When ordered Mg0.75Cd0.25S [Pmn21, #31] is calculated with DFT-HSE06, the magnetic moment per atom is 0.00 μB/atom.
We ran r²SCAN+rVV10 on Sr2ZnS3 [Pnma] and found that its density is 4.00 g cm⁻³, its formation energy with respect to competing phases is 28 meV per atom and its cohesion energy is 4.42 eV atom⁻¹.
We ran DFT-r2SCAN on Sc3Si2 [P4/mbm, #127] and found that its ΔEf is -0.77 eV atom⁻¹.
We ran DFT-r2SCAN on the (110) surface plane of ZrFe4Al [F-43m, #216] and found that its surface formation energy is 2.18 J m⁻².